{"compound": "rhombohedral KBrF6 (potassium hexafluorobromate)", "space_group": "R-3m", "method": "DFT-HSE06", "calculated direct band gap [eV]": 5.286}